Computed values

AgMg(110) in contact with ZrN(110) / r²SCAN+rVV10 / work of separation 2.47 J/m² / work of adhesion (at most twice the metal's surface energy) 2.18 J/m² / contact angle 0 degrees / spacing 2.39 Å
Pnma PtSi(100) on Pmn2_1 Cu2ZnSiS4(010) / r²SCAN+rVV10 (remark: this method failed a lab check: work of separation) / work of separation 1.30 J/m²
P6_3/mmc Re(0001) on P2/c ZnWO4(010) / r²SCAN+rVV10 (remark: this method failed a lab check: work of separation) / work of separation 1.39 J/m²
I4_1md NbP(103) on R-3m RbSmS2(10-14) / r²SCAN+rVV10 (remark: this method failed a lab check: work of separation) / work of separation 0.63 J/m²
I4/m Ta4N5(100) on P21/m Ir4Si5(001) / r²SCAN+rVV10 / work of separation 2.63 J/m² / shortest distance across 2.21 Å / contact potential -1.31 eV
Cu3Au(111) in contact with WO2(100) / r²SCAN+rVV10 / work of separation 1.38 J/m² / work of adhesion (at most twice the metal's surface energy) 1.38 J/m² / contact angle 99 degrees / spacing 1.95 Å
P-31m Ta2N(0001) on P6_3/mmc Zr2N2S(0001) / r²SCAN+rVV10 (remark: this method failed a lab check: work of separation) / work of separation 3.76 J/m²
P6_3/mmc Ti(0001) on Fm-3m CoSi2(111) / r²SCAN+rVV10 / work of separation 4.52 J/m² / shortest distance across 2.45 Å / contact potential -0.38 eV
P63/mmc AgCoO2(10-10) on F-43m BeTe(110) / r²SCAN+rVV10 / work of separation 0.95 J/m² / shortest distance across 1.57 Å / interface dipole -0.26 eV
Ta(110) in contact with Hf-terminated SrHfO3(101) / r²SCAN+rVV10 (remark: this method failed a lab check: a work of adhesion's change between two substrates) / work of separation 1.99 J/m² / work of adhesion (at most twice the metal's surface energy) 1.99 J/m² / contact angle 108 degrees
Pnma GeSe(100) on C2/c SrAl4O7(100) / r²SCAN+rVV10 / work of separation 0.53 J/m² / shortest distance across 1.86 Å / interface dipole 1.87 eV
Al(001) in contact with corundum-type Al2O3(01−12) / r²SCAN+rVV10 (remark: this method failed a lab check: a work of adhesion's change between two substrates) / work of separation 0.99 J/m² / work of adhesion (at most twice the metal's surface energy) 0.99 J/m² / contact angle 100 degrees [measured: Al on Al2O3 (α): work of adhesion 0.9 J/m² (single crystal, liquid metal, approximate value)]